| formula | space group | system | functional | remark | result |
|---|---|---|---|---|---|
| amorphous ZrO2 on amorphous Al2O3 | - | Zr atom (bonded to 6 O at 2.07 to 2.61 Å; 2.2 Å from the defect's centre; 1.6 Å into the amorphous ZrO2 from the interface) at an O vacancy (charge +1; spin moment 1 μB; 1.8 Å into the amorphous ZrO2 from the interface) in a stack | PBEsol ΔSCF on HSE06 geometries | atoms' shifts narrowly missed their lab check; one small model of the interface; the mean of any spin-split line | Zr 3d core-level shift (CLS) referenced to the same atom in the defect-free cell -0.70 eV |
| tetragonal ZrSiO4 | #141 | (P_Si–V_O) defect complex, charge +1, atom: Zr with 7 O at 2.06 to 2.27 Å, 2.2 Å from the defect | PBEsol ΔSCF on r2SCAN geometries | such values missed their lab check, which had only other elements | Zr 3d core-level shift relative to the perfect crystal 0.33 eV |
| o-phase Hf0.5Zr0.5O2(100) on an amorphous SiO2 layer | - | Zr atom (bonded to 6 O at 1.99 to 2.47 Å; 2.3 Å from the defect's centre; 1.5 Å into the orthorhombic Hf0.5Zr0.5O2 from the interface) at an O vacancy (charge +2; 0.4 Å into the orthorhombic Hf0.5Zr0.5O2 from the interface) in a stack | r2SCAN ΔSCF on HSE06 geometries | atoms' shifts narrowly missed their lab check; one small model of the interface; the alloy is an ordered stand-in | Zr 3d core-level shift (CLS) referenced to the same atom in the defect-free cell 0.55 eV |